Q: What does hybrid DFT (HSE06) give for As1 Pt1 Sr1 [P6₃/mmc, hexagonal] (remark: doubtful: it includes the strain energy of another functional's geometry)?
A: The E_form is -1.14 eV per atom.